DFT results

With MS-B86bl, we obtain for Ga2IBr (space group C2/m) (-0.8% biaxial strain in the (001) plane) a calculated min. direct gap of 0.825 eV.